Computed values

Formula & Space group & Theory & Result \\
\hline
Ta$_4$Ni$_4$GeSi$_3$ & No. 6 & r2SCAN, Reuss's bound at 300 K & r2SCAN Reuss-averaged bulk modulus at 300 K 223.8 GPa \\
Hf$_6$RuAl$_2$ & No. 189 & r²SCAN & density 11.39 g/cm³; E$_{compound}$ − E$_{competing}$ phases 43 meV atom⁻¹; atomization energy per atom 6.12 eV per atom; electronic DOS g(E$_F$) 0.92 per eV per atom \\